DFT results

## Mg3Sc3Pd2Au, (10-10) slab, about 12 Å thick (on the ordered crystal's own axes), with Cd for the outermost Mg
GGA-PBEsol results
average nearest-neighbor distance ⟨d_NN⟩: 2.701 Å
thickness t measured between outermost atomic centres: 10.78 Å
separation between a replacement atom and the closest atom in the rest of the thin film: 2.732 Å